DFT results

r2SCAN+rVV10 gives Ti2MoTe6 [C2/m] a ΔE$_{f}$ of -0.59 eV per atom.
r2SCAN+rVV10 predicts that Cs$_{2}$PbBr$_{6}$ [Fm$\bar{3}$m] has a conduction-band effective mass of 0.27 m_e.
r2SCAN+U predicts that NH$_{5}$FeP$_{3}$O$_{10}$ [C2/c] has an average Bader charge of N of -1.15 e, an average Bader charge of H of 0.54 e, an average Bader charge of Fe of 2.09 e, an average Bader charge of P of 3.89 e and an average Bader charge of O of -1.53 e.
r2SCAN+rVV10 gives AgBiSbS$_{4}$ [Imma] a g(E$_{F}$) of 0.41 per eV per atom.
r2SCAN meta-GGA gives CdNpO$_{4}$ [Cmmm] an energy above hull (E$_{hull}$) of 0.0 meV atom⁻¹, a cohesive energy E$_{c}$ of 5.28 eV per atom, a density of 8.15 g cm⁻³ and a formation energy per atom including spin-orbit coupling of -2.517 eV per atom.
r2SCAN meta-GGA predicts that HfZrSb [P4/nmm] has a shortest Hf–Hf distance of 2.88 Å and a distance between the nearest zirconium and antimony atoms of 2.95 Å.
r2SCAN meta-GGA gives Yb2GeS4 [P21/m] a distance between the nearest germanium and sulfur atoms of 2.21 Å and a distance between the nearest ytterbium and sulfur atoms of 2.78 Å.
r2SCAN+rVV10 gives C$_{16}$H$_{14}$CoN$_{2}$O$_{5}$ [P$\bar{1}$] a per-atom electron population of the occupied N(2p) states of 3.3, an occupied N 2p band center relative to the valence band maximum of -5.34 eV, a per-atom electron population of the occupied H(1s) states of 0.6, an occupied H 1s band center relative to the valence band maximum of -6.56 eV, a per-atom electron population of the occupied Co(3d) states of 7.2 and an occupied Co 3d band center relative to the valence band maximum of -1.78 eV.
r2SCAN+U gives Ba$_{3}$Mn$_{2}$PtO$_{9}$ [R$\bar{3}$m] a magnitude of the spin contribution to the manganese magnetic moment in the presence of SOC of 2.59 μB.
r2SCAN+rVV10 gives Na$_{2}$LiTlCl$_{4}$ [Cmcm] an average Bader charge of Na of 0.88 e, an average Bader charge of Li of 0.89 e, an average Bader charge of Tl of 0.75 e and an average Bader charge of Cl of -0.85 e.
r2SCAN meta-GGA predicts that Sr2ZnMnO2S2 [P3m1] has an energy above hull (E$_{hull}$) of 23 meV atom⁻¹, a cohesive energy E$_{c}$ of 4.59 eV per atom and a density of 4.17 g cm⁻³.
r2SCAN+U predicts that ScCrNbO6 [P-31c] has an electron effective mass for density of states calculations of 0.79 m_e, an effective density of states for electrons at room temperature of 1.8e+19 cm^-3, a separation between the lowest conduction band and the next one of the same spin of 0.11 eV, an energy distance to the bottom of the conduction band of opposite spin of 1.84 eV, a hole eff. mass of 8.1 m_e and a hole density-of-states effective mass of 10 m_e.
r2SCAN meta-GGA gives ZrPd7Ge2 [I4/mmm] a ħω_p of 4.07 eV, an rms Fermi velocity ⟨v_F²⟩^(1/2) of 6.78 ×10⁵ m/s, a figure of merit ρ$_{0λ}$ of 21.0 ×10⁻¹⁶ Ω m², a ħω_p,min of 3.29 eV, a ħω_p (max) of 4.41 eV and an electrical resistivity times electron mean free path (ρ·λ) for transport along the best axis of 17.7 ×10⁻¹⁶ Ω m².
r2SCAN meta-GGA gives Ca$_{10}$Ge$_{6}$F [I$\bar{4}$2m] a per-atom electron population of the occupied Ge(4s) states of 1.7, an occupied Ge 4s band centre relative to E$_{F}$ of -7.55 eV, a per-atom electron population of the occupied Ge(4p) states of 4.1, an occupied Ge 4p band centre relative to E$_{F}$ of -1.30 eV, a per-atom electron population of the occupied F(2p) states of 5.8 and an occupied F 2p band centre relative to E$_{F}$ of -7.17 eV.
r2SCAN meta-GGA gives ThFeH$_{6}$ [R$\bar{3}$m] an energy above hull (E$_{hull}$) of 0.0 meV atom⁻¹, a cohesive energy E$_{c}$ of 3.50 eV per atom, a density of 7.88 g cm⁻³ and a formation energy per atom including spin-orbit coupling of -0.419 eV per atom.
r2SCAN+rVV10 predicts that KAg₂RhCl₈ [P-1, triclinic] has a net magnetic moment μ of 0.00 μB/atom.
r2SCAN+U predicts that Co3O2F4 [P21] has a Curie–Weiss θ of -718 K.
r2SCAN meta-GGA predicts that LaScPd$_{6}$ [P4/mmm] has a theoretical band-gap energy of 0.00 eV.
r2SCAN+rVV10 gives La$_{4}$PtAsS$_{2}$ [P2/m] a ΔE$_{f}$ of -1.93 eV per atom.
r2SCAN+U predicts that Zn2MnNpO6 [R-3] has an electron effective mass for density of states calculations of 2.1 m_e, an effective density of states for electrons at room temperature of 7.8e+19 cm^-3, a separation between the lowest conduction band and the next one of the same spin of 0.32 eV, an energy distance to the bottom of the conduction band of opposite spin of 0.53 eV, a hole eff. mass of 1.3 m_e and a hole density-of-states effective mass of 1.8 m_e.
r2SCAN meta-GGA predicts that Sc$_{6}$Ge$_{2}$AsS$_{3}$ [C2/m] has an interband ε$_{2}$ at 0.5 eV of 3.1, an interband ε$_{2}$ at 0.75 eV of 8.3, an interband ε$_{2}$ at 1 eV of 10, an interband ε$_{2}$ at 1.25 eV of 12, an interband ε$_{2}$ at 1.5 eV of 13 and an interband ε$_{2}$ at 2 eV of 13.
r2SCAN+rVV10 predicts that In$_{3}$Ga$_{2}$Bi$_{4}$ [C2/m] has an indium 5s density of states at the Fermi energy per eV per indium atom of 0.13, an indium 5p density of states at the Fermi energy per eV per indium atom of 0.26, a gallium 4s density of states at the Fermi energy per eV per gallium atom of 0.13, a gallium 4p density of states at the Fermi energy per eV per gallium atom of 0.20, a bismuth 6s density of states at the Fermi energy per eV per bismuth atom of 0.036 and a bismuth 6p density of states at the Fermi energy per eV per bismuth atom of 0.45.
r2SCAN meta-GGA gives Ti3NbZn8 [P3m1] a net magnetic moment μ of 0.00 μB/atom.
r2SCAN+rVV10 gives BaCrC [P4/nmm] a g(E$_{F}$) of 0.44 per eV per atom.